Calculated properties

formula	case	theory	remark	result
unsupported (111) nanosheet comprising 8 cationic layers of m-ZrO2 (P21/c)	double-sided H2O adsorption, 4 per side per 49 Å² cell	r2SCAN+rVV10	not checked against measurements	change from the bulk in the spacing between cation layers 1 and 2 (counted from the surface, mean of both faces) 0.2 %; change from the bulk in the spacing between cation layers 2 and 3 (counted from the surface, mean of both faces) 0.2 %; change from the bulk in the spacing between cation layers 3 and 4 (counted from the surface, mean of both faces) 0.1 %; change from the bulk in the spacing between cation layers 4 and 5 (counted from the surface, mean of both faces) 0.1 %
a free-standing (111) film of 5 cation layers cut from rhombohedral (R3) HfO2	indexed on a 5.1 × 5.1 × 5.1 Å cell, 1×2 cell, with 1 × (O²⁻ added on the positive face and O²⁻ taken off on the negative face) per 88 Å² cell, faces named by its polarization as cut	r2SCAN+rVV10	not checked against measurements; the film left that phase as it relaxed, and what it became depends on the search	change from the bulk in the spacing between cation layers 1 and 2 (counted from the polarization's positive face) -1.1 %; change from the bulk in the spacing between cation layers 2 and 3 (counted from the polarization's positive face) -1.9 %; change from the bulk in the spacing between cation layers 3 and 4 (counted from the polarization's positive face) -1.5 %; change from the bulk in the spacing between cation layers 4 and 5 (counted from the polarization's positive face) -1.7 %
a free-standing (111) film of 5 cation layers cut from non-polar orthorhombic (Pbcn) Hf0.5Zr0.5O2	indexed on a 4.9 × 5.7 × 5.2 Å cell, Hf and Zr in alternate planes, with 2 H2O taken up on each face per 48 Å² cell	r2SCAN+rVV10	not checked against measurements; sensitive to the arrangement of H	change from the bulk in the spacing between cation layers 1 and 2 (counted from the face with the higher vacuum level) 0.6 %; change from the bulk in the spacing between cation layers 2 and 3 (counted from the face with the higher vacuum level) 0.2 %; change from the bulk in the spacing between cation layers 3 and 4 (counted from the face with the higher vacuum level) 0.2 %; change from the bulk in the spacing between cation layers 4 and 5 (counted from the face with the higher vacuum level) 0.6 %